When the gas-phase reaction SiH3(OMe) → SiH2(OMe) + H is calculated with a collision-limit estimate on ωB97M(2)//PBE0-D3(BJ) (remark: not checked against measurements), the log10 of an upper bound on the high-pressure rate constant in s⁻¹ (200 °C) is -25.8, the log10 of an upper bound on the high-pressure rate constant in s⁻¹ (300 °C) is -18.3 and the log10 of an upper bound on the high-pressure rate constant in s⁻¹ (400 °C) is -13.1.